{"compound": "AgCuF₆", "space_group": "R3̄, #148", "system": "at 300 K", "method": "r²SCAN", "lattice thermal conductivity (a) [W/(m K)]": 7.9, "lattice thermal conductivity (b) [W/(m K)]": 7.9, "lattice thermal conductivity (c) [W/(m K)]": 12}
{"compound": "Ca₆Ni₅O₁₅", "space_group": "P2₁, #4", "system": "at 600 K", "method": "r²SCAN+U", "lattice thermal conductivity (a) [W/(m K)]": 2.4, "lattice thermal conductivity (b) [W/(m K)]": 1.6, "lattice thermal conductivity (c) [W/(m K)]": 2.8}
{"compound": "H₃HoO₃", "space_group": "P6₃/m, #176", "method": "r²SCAN", "highest mode slope [cm-1/GPa]": 2.1, "highest mode Gruneisen parameter": 0.05, "least Gruneisen parameter of modes from 50 cm-1": -10.2, "bulk modulus [GPa]": 85}
{"compound": "Ba₂CuO₈P₂", "space_group": "C2/m, #12", "system": "at 300 K", "method": "r²SCAN", "cubic forces at classical thermal displacements percent of harmonic": 15, "four phonon percent of heat carrying phonons scattering": 17, "tunnelling percent of conductivity": 6}